Computed values

Formula & Symmetry & Case & Theory & Distance between the Sn-O neighbours that the load stretches most (at 7.5% tensile strain) [Å] & Distance between the Sn-O neighbours that the load stretches most (at 10% tensile strain) [Å] & Distance between the Sn-O neighbours that the load stretches most (at 10.6% tensile strain) [Å] & Distance between the Sn-O neighbours that the load stretches most (at 11.2% tensile strain) [Å] & Distance between the Sn-O neighbours that the load stretches most (at 11.9% tensile strain) [Å] & Distance between the Sn-O neighbours that the load stretches most (at 12.5% tensile strain) [Å] \\
\hline
SnO & P4/nmm & litharge structure, in tension along [001], other stresses relaxed & r2SCAN+rVV10 & 2.221 & 2.221 & 2.221 & 2.221 & 2.221 & 2.221 \\